Simulation summary

transition-state theory on ωB97M-V//r²SCAN+rVV10 predicts that the reaction O-H* + PH3 → O-PH2* + H2 on amorphous Al2O3 surface bearing 7.2 OH groups per nm² (1.11 nm² cell, gas at 10 Pa) (remark: r2SCAN+rVV10 missed its lab check on sticking probabilities; includes a surface proton's move; one patch of a glass that a learned potential made; other bonds change too; the slab has a lower form) has a log10 of the net rate per site in s⁻¹ at 150 °C, ignoring competing reactions of -23.4, a log10 of the net rate per site in s⁻¹ at 250 °C, ignoring competing reactions of -18.8, a log10 of the net rate per site in s⁻¹ at 350 °C, ignoring competing reactions of -15.7 and a log10 of the net rate per site in s⁻¹ at 450 °C, ignoring competing reactions of -13.4.
HSE06 gives an O vacancy near the interface of amorphous SiO2 on amorphous InGaZnO4 (2.2 Å into the amorphous InGaZnO4 from interface 2, at a site bonded to 1 Ga + 2 Zn) (remark: one site in one model; the defect moves or rebonds away from this site) a net spin magnetic moment in charge state +2 of 0.00 μ_B and a closest Ga···Zn approach across the vacancy at charge state +2 of 3.14 Å.
r2SCAN gives an O atom (bonded to 2 In, 1 Ga and 1 Zn; 3.04 Å from the defect) at an O vacancy holding two H (charge 0; as two H on metals; the missing O was bonded to 1 In and 3 Zn; nearest metals Zn at 1.9 Å, Zn at 2.1 Å, In at 2.1 Å, Zn at 2.8 Å and Zn at 3.3 Å) in amorphous In-Ga-Zn oxide (In:Ga:Zn = 3:1:1) (remark: such values missed their lab check; a learned potential made the glass) a ¹⁷O NMR quadrupolar coupling parameter C_Q of 2.25 MHz and an electric field gradient asymmetry parameter of 0.78.
harmonic transition-state theory on rev-vdW-DF2 gives SiI3N(C(CH3)(NCH3))(CH3)* → Me-amd* + SiI3* on the Ni/Si-terminated NiSi(111) surface (Me-amd: N,N'-dimethylacetamidinate) (remark: this method missed its lab check on barriers; a lower, chelated state may have been missed; a lower path, on which other bonds change too, may exist; only an estimate, as no saddle converged) a log10(k1/s⁻¹), forward step, T = 200 °C of 4.8, a log10(k1/s⁻¹), forward step, T = 300 °C of 6.2 and a log10(k1/s⁻¹), forward step, T = 400 °C of 7.1.
LAK on r²SCAN geometries gives an O atom (bonded to 2 In, 1 Ga and 1 Zn; 3.58 Å from the defect) at an O vacancy holding one H (charge +1; as H on metal; the missing O was bonded to 2 In, 1 Ga and 1 Zn; nearest metals In at 2.1 Å, Zn at 2.2 Å, In at 2.2 Å, Ga at 2.4 Å and In at 3.6 Å) in In-Ga-Zn oxide (amorphous, 10:1:1 metal atomic ratio) (remark: such values missed their lab check; a learned potential made the glass) a ¹⁷O NMR quadrupolar coupling parameter C_Q of 2.77 MHz.
r²SCAN+rVV10 predicts that the reaction MoO2Cl2 → MoO2Cl* + Cl* at a full inhibitor layer of acetylacetone (enol) (bound by Hacac → C5H7O2* + ½ H2; 2.4 per nm²) on bare Pt(111) (1.67 nm² cell) (remark: an unconfirmed saddle; the inhibitors move aside, over an unknown barrier) has a Mo–Cl distance between the reacting atoms in the transition state of 3.21 Å, a Mo–Pt distance between the reacting atoms in the transition state of 2.48 Å and a Cl–Pt distance between the reacting atoms in the transition state of 2.34 Å.
DD-r²SCAN gives the Rh interstitial in diamond cubic Si (in its lowest form at each charge) a relaxation volume in charge state -1 with the Fermi level at the valence band maximum of 4.8 Å3, a ΔV_rel (q = -1, EF = EC) of 7.6 Å3, a change in formation energy per unit tensile biaxial strain in the (001) plane for charge state -1 with the Fermi level at the valence band maximum of -38 meV/%, a strain sensitivity of the defect formation energy under [110] uniaxial tensile stress, signed minimum over orientations (q = -1, Fermi level at VBM) of -23 meV/% and a strain coefficient of the formation energy (tension positive) for uniaxial loading along [110] with free lateral relaxation, most positive over orientations, charge -1, Fermi level at EV of -13 meV/%.
HSE06-D3(BJ)//r²SCAN+rVV10 gives the etch step F2(g) → F (on a further Ge) + F (on a further Si), with the surface's Ge-Si parted (the first reaction of F2 near the Si-Ge back bond of (*Ge)SiF3; once the site has reacted with 2 F2) on F-terminated Si0.5Ge0.5(100)-(2×1) surface with one F per dimer atom (at a site where one Ge atom starts bonded to Si at 2.36, Ge at 2.43, Ge at 2.44, Ge at 2.45 Å, 1.22 nm² cell) (remark: not checked against measurements; one random arrangement of the alloy) an adsorption energy before reaction (negative if bound) of -0.04 eV and an energy of the product relative to the separated reactants of -7.36 eV.
ωB97M(2)//PBE0-D3(BJ) gives the gas-phase reaction MoCpEt(CO)3 + NH3 → MoCp(NH2)(CO)3 + C2H6 (remark: not checked against measurements; the barrier from the reactants' complex may be much higher) a one-step enthalpic barrier at 298 K, measured from the isolated reactants of 235.9 kJ/mol.
rev-vdW-DF2//r²SCAN+rVV10 predicts that the reaction O-H* + O-Hf(NMe2)3* → (O)2Hf(NMe2)2* + HNMe2 (later ligand exchange; following O-H* + Hf(NMe2)4 → O-Hf(NMe2)3* + HNMe2; the grafted Hf is bonded to two O of the surface) on hydroxylated m-ZrO2(-111) with 4.5 bridging OH groups per nm² (1.33 nm² cell) (remark: not checked against measurements; may be largely strain) has a ΔE_rxn (separated products) of 0.99 eV, a reaction energy to the adsorbed products, before desorption of 0.07 eV and an E_des (product) of 0.92 eV.
ωB97X-D3(BJ) predicts that gaseous AsO(OH)2 (name: dihydroxooxoarsenic) has a minimum Hirshfeld spin population on an OH ligand of 0.09 and a max. Hirshfeld spin on one OH ligand of 0.11.
DD-r²SCAN gives the Co interstitial in monoclinic HfO2 (net spin 1 μB at charge 0 and 0 μB at charge -1) a generalised configuration coordinate offset ΔQ between the 0 and -1 charge states of 3.07 amu^½ Å and a peak atomic displacement for the 0/-1 charge-state pair of 0.17 Å.
ωB97M-V without VV10//ωB97X-D3(BJ) gives gaseous Si(CH2SiMe3)Cl3 (name: trichloro(trimethylsilylmethyl)silane) (remark: not checked against measurements) a mean static electronic polarizability ⟨α⟩ of 20.5 Å3.
a collision-limit estimate on r²SCAN-D4//PBE0-D3(BJ) predicts that the gas-phase reaction Ni(vtms)(CO)3 → Ni(vtms)(CO)2 + CO (vtms: vinyltrimethylsilane) (remark: not checked against measurements) has a log10 of the upper-bound first-order rate constant (s⁻¹) in the high-pressure limit at 200 °C of 7.7, a log10 of the upper-bound first-order rate constant (s⁻¹) in the high-pressure limit at 300 °C of 9.5 and a log10 of the upper-bound first-order rate constant (s⁻¹) in the high-pressure limit at 400 °C of 10.7.
RPBE//rev-vdW-DF2 predicts that SiH2I2 adsorbed on Si-terminated CoSi2(111) precovered with 4.0 (Cp) per nm² (1.49 nm² cell) (remark: the same calculation in rev-vdW-DF2 missed its lab check on clean surfaces) has an adsorption energy ΔE_ads (exothermic negative) of 0.29 eV.
HSE06 on r²SCAN geometries gives an H atom (neighbours Zn at 1.64 Å (which has 4 O), Zn at 1.78 Å (3 O); nearest O at 2.18 and 2.37 Å) with the most spin in its sphere at interstitial H (charge 0; as H on metal; nearest metals Zn at 1.6 Å, Zn at 1.8 Å, In at 2.7 Å, Zn at 2.9 Å and Zn at 2.9 Å) in indium zinc oxide (amorphous, 1 In per 5 Zn) (remark: a learned potential made the glass; the structure isn't a minimum in HSE06; this form is never the stable one in HSE06) a one-third of the trace of the ¹H hyperfine tensor of 781 MHz, a ¹H hyperfine coupling tensor principal component (smallest in magnitude) of 779 MHz, a ¹H hyperfine coupling tensor principal component (intermediate in magnitude) of 782 MHz and a principal value of A(¹H) with the largest magnitude of 783 MHz.
r²SCAN+rVV10 predicts that polar orthorhombic (Pca21) Hf0.5Zr0.5O2 with S on 3.12% of the anion sites (stress-free, one quasi-random Hf16Zr16O62S2 cell, uniform polarization reversal with oxygen crossing the cation planes, through Pbcm) (remark: this method missed its lab check; real films switch at far lower fields) has an intrinsic Ec from the steepest slope of the path (forward) of 12.2 MV/cm and an intrinsic Ec from the steepest slope of the path (backward) of 12.1 MV/cm.
r²SCAN+rVV10 gives a (110) superlattice of rutile TiO2 and GeO2 (1 and 3 cation planes in turn, stress-free, space group Pmmm) (remark: not checked against measurements) a VBM O fraction of 1, a Ti weight at the conduction band minimum (CBM) of 0.65, a Ge weight at the conduction band minimum (CBM) of 0.21 and an O weight at the conduction band minimum (CBM) of 0.14.
r2SCAN gives slip by 1/3[2-1-10] on (0001) in Y in P63/mmc a magnitude of the slip vector of 3.682 Å.
r2SCAN gives the Cr–vacancy pair (Cr_{Mo}–Va_{Mo}) in Mo in Im-3m (in the lowest form on its migration path) (remark: a rival form or path lies close; the same calculation in PBEsol missed its lab check) a lowest principal value of the force dipole tensor (positive when it dilates the crystal) of -16.7 eV, an intermediate eigenvalue of the elastic dipole tensor (positive for lattice expansion) of -16.7 eV and a largest eigenvalue of the defect force-dipole tensor (positive when the defect expands the lattice) of -15.2 eV.
optB88-vdW//r²SCAN+rVV10 gives the reaction RuCpEt(CO)2 → Ru(C5H5)Et(CO)* + CO (RuCpEt(CO)2 = dicarbonyl(cyclopentadienyl)(ethyl)ruthenium) at a full inhibitor layer of (dimethylamino)trimethylsilane (bound by SiMe3(NMe2) + H* → SiC3H9* + C2H7N; 0.7 per nm²) on methylated amorphous SiO2 (a model of SiOCH), with 2.8 Si-CH3 and 1.4 OH per nm² (1.45 nm² cell) (remark: not checked against measurements; one patch of a glass that a learned potential made; the slab may have a lower form) an adsorbed-product state energy with respect to the isolated reactants of 1.19 eV.
HSE06 on r²SCAN geometries predicts that an O atom (bonded to 2 In and 2 Ga; 2.82 Å from the defect) at interstitial H (charge -1; as a hydroxyl; nearest metals Ga at 2.4 Å, In at 2.6 Å, Ga at 2.6 Å, In at 3.0 Å and Zn at 3.1 Å) in In-Ga-Zn oxide (amorphous, 2:3:1 metal atomic ratio) (remark: such values missed their lab check; a learned potential made the glass; metals trap two of the electrons, and in HSE06 such forms are almost never as stable as charge +1) has a ¹⁷O NMR quadrupolar coupling parameter C_Q of 2.94 MHz.
LAK + Boltzmann transport with a constant mean free path predicts that Bi9I2 in P21/m (r2SCAN structure, axes b < a < c) (remark: the same calculation in r2SCAN missed its lab check; without dispersion, so weakly bound layers or chains may lie too far apart; the mean Hall coefficient's sign depends on the scattering that is assumed; so anisotropic that a polycrystal's value can lie far from the mean) has a low-field ordinary Hall constant at 295 K, averaged over field directions (positive if hole-like) of 9.07 ×10⁻¹⁰ m³/C.
r²SCAN+rVV10 predicts that one Y atom on free-standing monolayer 1H-MoS2 with O in place of both S atoms of one column (where it lands, in a periodic sheet of 81 atoms) has a HOMO energy relative to the vacuum level on the atom's side of -3.84 eV and a lowest unoccupied eigenvalue aligned to the electrostatic vacuum potential on the atom's side of -3.67 eV.